Computed values

When the reactant complex of the gas-phase ligand exchange AlF3 + AlH(CH3)2 → AlHF2 + Al(CH3)2F (singlet) is calculated with ωB97X-D3(BJ), the Al-F distance (bond that the reaction breaks) is 1.78 Å, the Al-F Mayer bond order (bond that the reaction breaks) is 0.63, the Al-H distance (bond that the reaction breaks) is 1.58 Å, the Al-H Mayer bond order (bond that the reaction breaks) is 0.96, the Al-H distance (bond that the reaction forms) is 3.70 Å and the Al-H Mayer bond order (bond that the reaction forms) is 0.00.
We ran r2SCAN meta-GGA on an O atom (bonded to 2 In and 2 Ga; 2.86 Å from the defect) (the higher in shift of 2 such) at an O vacancy holding one H (charge -1; as H on metal; the missing O was bonded to 3 In and 1 Zn; nearest metals Zn at 1.5 Å, Zn at 1.7 Å, Zn at 1.8 Å, Zn at 2.4 Å and Zn at 3.2 Å) in glassy InGaZnO₄ (remark: not checked against measurements; a learned potential made the glass; metals trap two of the electrons, and in HSE06 such forms are almost never as stable as charge +1; includes a lasting rearrangement of the glass; without the cell's charged background, about 0.2 eV higher per unit of positive charge; with the core hole its sign may differ) and found that its initial-state O 1s binding-energy shift (relative to its element's mean in the defect-free film) is 0.36 eV and its initial-state O 1s binding-energy shift (relative to the same atom without the defect) is 0.24 eV.
We ran rev-vdW-DF2 on the reaction cyclo[C(CH2CH)CH(O)CHCHCHCH]* → cyclo[C(CHCH)CH(O)CHCHCHCH]* + H* on Ru(10-11) and found that its C-H distance in the transition state (breaking bond) is 1.50 Å, its magnitude of the transition state's imaginary frequency (rigid slab) is 751 cm-1, its net Bader charge on the adsorbate in the transition state is -1.27 e and its zero-point correction to the forward barrier is -0.14 eV.
We ran transition-state theory on r2SCAN+rVV10 on the reaction OH* + imidazole → N2C3H3* + H2O on amorphous SiO2 with 4.1 OH per nm² (1.45 nm² cell, gas at 10 Pa) (remark: this method missed its lab check on sticking probabilities; one patch of a glass that a learned potential made; the adsorbed and transition states count from slightly different forms of the surface; the reference surface relaxed to a lower form; the slab has a lower form) and found that its Arrhenius activation energy of the reaction from the adsorbed state (250 °C) is 1.99 eV, its log10 of the prefactor of the reaction from the adsorbed state in s⁻¹ (250 °C) is 11.4 and its log10 of the rate constant of the reaction from the adsorbed state in s⁻¹ (250 °C) is -7.8.
When an H atom (of a hydroxyl; nearest O at 0.963 and 2.15 Å; its O has Ga at 1.90 Å (which has 5 O), Ga at 2.00 Å (6 O)) at interstitial H (charge -1; as a hydroxyl; nearest metals Ga at 2.4 Å, Ga at 2.4 Å, Ga at 2.5 Å, In at 2.7 Å and In at 2.9 Å) in amorphous In-Ga-Zn oxide (In:Ga:Zn = 1:4:1) is calculated with r2SCAN meta-GGA (remark: such values missed their lab check, which had only other elements; a learned potential made the glass; metals trap two of the electrons, and in HSE06 such forms are almost never as stable as charge +1; includes a lasting rearrangement of the glass), the quadrupole coupling C_Q of ²H is 0.296 MHz and the field-gradient asymmetry η is 0.06.
We ran PBEsol on r2SCAN geometries on interstitial Cu in amorphous WO₃ (mean over cells' lowest sites) (remark: not checked against measurements; a learned potential made the glass) and found that its transition level above valence band (+2/+1) is 1.26 eV.
We ran r2SCAN+rVV10 on brookite-type TiO₂ in which cerium replaces 4 of the titanium atoms in 8 formula units (one quasi-random cell, stress-free) (remark: this method missed its lab check; the rutile cell is partly reconstructed; the brookite cell is partly reconstructed; these methods wrongly put other TiO2 phases below rutile; the brookite cell's phonons weren't tested) and found that its energy relative to the rutile phase is -93.5 meV per formula unit.
When an extra Sr atom in organosilicate glass (SiCOH) with two methyl groups to three Si (charge +2, mean over cells' lowest sites) is calculated with r2SCAN meta-GGA (remark: this method missed its lab check; the glass is a bond-switching model), the distance from Sr to its nearest atom is 2.55 Å.
We ran CCSD(T)//ωB97X-D3(BJ) on the gas-phase dissociative ionization e⁻ + SbMe3 → SbMe2 + CH3⁺ + 2 e⁻ (remark: not checked against measurements) and found that its thermochemical threshold energy at 0 K is 12.30 eV.
We ran r2SCAN+rVV10 on N₂O adsorbed on fluorinated monoclinic HfO₂(001) with 7.6 bridging F per nm² (coverage 0.95 per nm², intact) (remark: one of several forms of this termination; the surface is metastable, as it has a lower form) and found that its shortest bond from adsorbate O to surface Hf is 2.46 Å, its largest change in N-O bond length on adsorption is 0.016 Å and its largest change in N-N bond length on adsorption is -0.009 Å.
When adsorbed Zn(C₂H₅)(hfac) on iridium (111) (hfac: hexafluoroacetylacetonate) is calculated with detailed balance with unit sticking on r2SCAN+rVV10//rev-vdW-DF2 (remark: the same calculation in rev-vdW-DF2 missed its lab check on binding energies; some starts fell apart, so it may be short-lived), the log10 of the desorption rate constant in s⁻¹ (200 °C) is -16.2, the log10 of the desorption rate constant in s⁻¹ (300 °C) is -9.8 and the log10 of the desorption rate constant in s⁻¹ (400 °C) is -5.3.
When Al_Sc–V_Sc defect complex in Al₃Sc (scandium trialuminide) (No. 221) is calculated with r2SCAN + transition-state theory with r2SCAN vibrations (remark: this method missed its lab check on diffusion in compounds), the log10 of the defect's own diffusion coefficient in cm²/s at 300 °C is -31.8.
We ran LAK on r2SCAN geometries on an O atom (bonded to 2 In, 1 Ga and 1 Zn; 3.89 Å from the defect) at interstitial H (charge +1; as a hydroxyl; nearest metals Ga at 2.4 Å, In at 2.6 Å, In at 2.7 Å, In at 2.9 Å and In at 3.0 Å) in non-crystalline In–Ga–Zn oxide with [In]:[Ga]:[Zn] = 1:2:1 (remark: such values missed their lab check; a learned potential made the glass) and found that its quadrupole coupling C_Q of ¹⁷O is 1.28 MHz.
We ran LAK on r2SCAN geometries on an O atom (bonded to 2 In and 1 Zn; 3.73 Å from the defect) at an O vacancy (charge 0; the missing O was bonded to 1 In, 1 Ga and 1 Zn; nearest metals Ga at 1.4 Å, In at 1.8 Å, Zn at 2.0 Å, In at 3.6 Å and In at 3.8 Å) in non-crystalline In–Ga–Zn oxide with [In]:[Ga]:[Zn] = 2:1:1 (remark: such values missed their lab check; a learned potential made the glass) and found that its quadrupole coupling C_Q of ¹⁷O is 4.49 MHz.
When interstitial Ar in ZrO2 (Pca21) is calculated with HSE06 hybrid DFT, the distance from the Ar atom to its nearest neighbour, Zr (charge +4) is 2.49 Å, the distance from the Ar atom to its nearest neighbour, O (charge 0) is 2.42 Å, the distance from the Ar atom to its nearest neighbour, O (charge -1) is 2.43 Å and the distance from the Ar atom to its nearest neighbour, O (charge -2) is 2.41 Å.
When an In atom (bonded to 5 O; 3.32 Å from the defect) at interstitial H (charge +1; as a hydroxyl; nearest metals Ga at 2.4 Å, In at 2.6 Å, Zn at 2.6 Å, Ga at 2.8 Å and In at 3.1 Å) in amorphous In-Ga-Zn oxide (In:Ga:Zn = 3:2:1) is calculated with r2SCAN meta-GGA (remark: not checked against measurements; a learned potential made the glass; without the cell's charged background, about 0.2 eV higher per unit of positive charge; with the core hole its sign may differ), the initial-state In 1s binding-energy shift (relative to its element's mean in the defect-free film) is 0.40 eV and the initial-state In 1s binding-energy shift (relative to the same atom without the defect) is 0.12 eV.